Calculated properties

[LAK on r2SCAN geometries] InGaZnO₄ (amorphous, quench rate = 270 K/ps), O atom (neighbours Ga at 1.86 Å (which has 4 O), Zn at 1.96 Å (5 O), In at 2.22 Å (6 O), In at 2.30 Å (5 O); 1.55 Å from the defect) at an O vacancy (charge +2; the missing O was bonded to 3 In and 1 Zn; nearest metals In at 1.8 Å, Zn at 2.2 Å, In at 2.4 Å, In at 2.6 Å and Zn at 3.3 Å) (remark: such values missed their lab check; a learned potential made the glass; includes a lasting rearrangement of the glass; the sign means little, as η is near 1): NQCC C_Q for ¹⁷O = -1.97 MHz, ηQ = 0.82
[LAK on r2SCAN geometries] amorphous In-Ga-Zn oxide (In:Ga:Zn = 3:1:2), O atom (bonded to 3 In and 1 Zn at 1.99 to 2.39 Å), defect-free, quenched sample 6 (remark: such values missed their lab check; a learned potential made the glass): NQCC C_Q for ¹⁷O = -1.52 MHz